Calculations on a neutral C vacancy (site 2 of 6) in WMoSi4C6 (space group P3m1) (48-atom cell, from the pure elements) with HSE06 (remark: doubtful: it includes the strain energy of another functional's geometry) yield a formation enthalpy of 2.07 eV.

Calculations on In at the Cd position in Rb4CdZnSn2 (space group #12) (x_In = 25%) with optB88-vdW yield a theoretical energy of the lowest unoccupied state relative to the highest occupied state of 0.000 eV.

With PET-OMat-S (machine-learned potential), we obtain for a neutral missing In atom (next to 5 In) in BaZnIn6 (space group #123) (vs. pure elements, 32 atoms/cell) a formation enthalpy of 0.37 eV.

Calculations on Pb at the La position (site 1 of 2) in cubic lanthana (space group #206) (1/16 substitution) with LDA (remark: doubtful: it includes the strain energy of another functional's geometry) yield a substitution energy of 6.81 eV.

Calculations on Fe at the In position in thortveitite-type indium germanate (1/8 substitution) with HSE06 yield a theoretical maximum gap around the Fermi energy of 3.945 eV, a theoretical energy of the lowest unoccupied state relative to the highest occupied state of 3.945 eV, a net μ_spin per cell of 5 Bohr magnetons and a largest on-site spin moment of 4.251 Bohr magnetons. Measurements on undoped In2Ge2O7 (C2/m) find a band gap of 4.43 eV.

With HSE12+SOC, we obtain for Ru8PbB9 (space group #160) (far configuration) a near-Fermi-level density of states (DOS, window half-width ≈ 0.4 eV) of 0.193 states/eV per atom.

Calculations on Pd at the Cu position in RuIrCuAl (space group #99) (1/8 substitution) with r²SCAN yield a near-Fermi-level density of states (DOS, window half-width ≈ 0.4 eV) of 0.672 states/eV per atom.

Calculations on a neutral missing P atom in B3N2P (space group #21) (periodic cell with 72 atoms) with r²SCAN yield a net μ_spin per cell of 1 Bohr magnetons and a largest on-site spin moment of 0.137 Bohr magnetons.

With PBEsol, we obtain for Sr2Co2O5 (space group #8) an a of 7.500 angstrom, a b-axis lattice constant of 16.12 angstrom and a cell parameter along the c axis of 5.300 angstrom.

Calculations on a substitutional Be dopant (12-fold site) in chromium (Cr) (space group #223) (1/32 substitution) with PET-OMat-S (machine-learned potential) yield a substitution energy of -0.02 eV.

Calculations on Fe5Ir7 (space group #65) with r²SCAN (remark: not the ground state) yield an incompressibility of 252 GPa.

Calculations on a neutral I-on-Br antisite in Rb2TiBrI5 (space group I4mm) (36-atom cell, from the pure elements) with LDA (remark: doubtful: it includes the strain energy of another functional's geometry) yield a formation enthalpy of 0.41 eV.

With PBEsol+DMFT, we obtain for cubic perovskite BaNbO3 (space group Pm-3m) a largest long-lived d-shell local moment in the paramagnetic state of 0.208 Bohr magnetons and a maximum equal-time d-shell moment of 1.489 Bohr magnetons.

Calculations on a sheet of Zr2TiS6 (space group C2/m) (2 layers) with rVV10 yield an electron affinity of 5.75 eV.

With MACE-MPA-0 (machine-learned potential), we obtain for the (0 0 1) face of Ti5Mo (space group #2) (film thickness 13.2 Å) an E_surf of 1.71 J/m².

Calculations on Zn at the Si position in HfWSi (space group #62) (1/8 substitution) with r²SCAN yield an a of 6.919 angstrom, a b-axis lattice constant of 3.491 angstrom, a cell parameter along the c axis of 8.204 angstrom, a ⟨d_NN⟩ (dopant site, 9-fold coordination) of 2.702 angstrom and a change in cell volume per atom of 0.450 %.

With PBEsol, we obtain for Sb substituting for Cr in WCrMn4 (space group F-43m) (1 in 4) a near-Fermi-level density of states (DOS, window half-width ≈ 0.4 eV) of 1.341 states/eV per atom.

With r²SCAN, we obtain for a neutral missing Ti atom in SrTi2Nb2O6 (space group #123) (periodic cell with 44 atoms) an average outward relaxation of the first-neighbor shell around the defect of 0.102 angstrom and a largest host-atom relaxation distance of 0.184 angstrom.

Calculations on a neutral Pd vacancy in Mg5Pd (space group P4/mmm) (24-atom cell) with PBEsol yield a near-Fermi-level density of states (DOS, window half-width ≈ 0.4 eV) of 0.388 states/eV per atom.

Calculations on the (001) surface of RbAuBr4 (space group P21/c) (4.4 Å film) with HSE06 yield a nearest-neighbor distance averaged over all atoms of 2.635 angstrom, a separation of the film's two opposite outermost atomic planes of 2.946 angstrom and a separation of the closest pair of atoms of 2.438 angstrom.

Calculations on As at the Si position in CeMo2CSi2 (space group #123) (1/8 substitution) with HSE06 yield a substitution energy of 0.10 eV.

Calculations on the (001) surface of BeP2 (space group P41212) (17.0 Å film) with MGGAC yield a theoretical electronic band gap of 1.91 eV.

With HISS, we obtain for sodium hexafluoroiridate(IV) (Na2IrF6) (space group #162) (remark: doubtful) a theoretical maximum gap around the Fermi energy of 3.272 eV.

With r²SCAN, we obtain for Sn at the Si position in ScPdSi (space group #62) (1/8 substitution) a near-Fermi-level density of states (DOS, window half-width ≈ 0.4 eV) of 0.471 states/eV per atom.